First-principles data

formula	space group	system	method	remark	result
LiNbO3-type lithium metatantalate	-	copper incorporated on the lithium sublattice	r2SCAN with HSE06 band edges	the carriers may be the host's own; a charge may not be stable; a further charge may be stable; this method missed its lab check	highest stable charge 4 e
Ni adatom on a freestanding GaSe monolayer	-	-	HSE06	-	highest stable charge 1 e; lowest stable charge -1 e
MgO	Fm-3m	Se on O's site	r2SCAN with HSE06 band edges	a further charge may be stable; a charge may not be stable; the carriers may be the host's own	highest stable charge 4 e
lead zirconate titanate 50/50 (Pb₂ZrTiO₆)	R3m	molybdenum incorporated on the titanium sublattice	DD-RSH-CAM	a further charge may be stable	highest stable charge 2 e
α-gallium sesquioxide	-	arsenic incorporated on the gallium sublattice	r2SCAN with HSE06 band edges	a further charge may be stable	highest stable charge 2 e; lowest stable charge 0.00 e
yttrium aluminum nitride (YAl₃N₄)	Cm	indium incorporated on the aluminum sublattice, ordered alloy, Wyckoff position 2a, coordinated by 4 N at an average distance of 1.96 Å	r2SCAN with HSE06 band edges	a charge may not be stable; a further charge may be stable; a lower state may be missing	highest stable charge 0.00 e; lowest stable charge -2 e
zircon-type hafnium(IV) silicate	-	phosphorus incorporated on the oxygen sublattice	r2SCAN with HSE06 band edges	a further charge may be stable; this method missed its lab check	highest stable charge 5 e; lowest stable charge -1 e
Si2CN4	Aea2	Al on Si's site	HSE06	a lower state may be missing; a charge may not be stable; a further charge may be stable; not checked against measurements	highest stable charge 1 e
alpha-aluminum(III) oxide	-	interstitial tantalum	HSE06	a lower state may be missing; the guest may have taken a host atom's site; a further charge may be stable; this method missed its lab check	highest stable charge 5 e
anatase titanium(IV) oxide	I4₁/amd	interstitial potassium	DD-RSH-CAM	a lower state may be missing; this method missed its lab check	highest stable charge 1 e; lowest stable charge 0.00 e
CuAu-ordered GaAlAs2	P-4m2	Cu on Al's site, an ordered alloy	DD-RSH-CAM	a further charge may be stable; this method missed its lab check	highest stable charge 0.00 e; lowest stable charge -2 e
4H-carborundum	P6₃mc	arsenic incorporated on the silicon sublattice, 2a site, CN = 4 (C), d_avg = 1.88 Å	r2SCAN with HSE06 band edges	this method missed its lab check	highest stable charge 1 e; lowest stable charge 0.00 e